Simulation summary

Pd2YSi(10-10) surface (P6_3/mmc), 7.3 Å thin film by AM05 → workfunction 3.2 eV